{"compound": "Co2InGe", "space_group": "Fm-3m, #225", "method": "r2SCAN", "mean atomic volume [Å³ per atom]": 13.5}